Computed values

Compound, Symmetry, Theory, Compression modulus [GPa]
NiMn₂PdPt₂Fe₂, "C2/m, No. 12", GGA-PBEsol, 174
NbHf₄N₄, "I4/m, No. 87", GGA-PBEsol, 256
InRu₄Zr₅, "P4/mmm, No. 123", GGA-PBEsol, 161
YLi₂NaP₂, "P-3m1, No. 164", MACE-MPA-0 (machine-learned potential), 52
VCsCl₆, "F-43m, No. 216", SevenNet-0 (machine-learned potential), 9
LaAu4In2, I4/mmm, PET-MAD-S 1.6 (machine-learned potential), 90
PtTiSr₂O₆, "P4/mbm, No. 127", MACE-MPA-0 (machine-learned potential), 159
InMgAsSe, "R3m, No. 160", r²SCAN, 53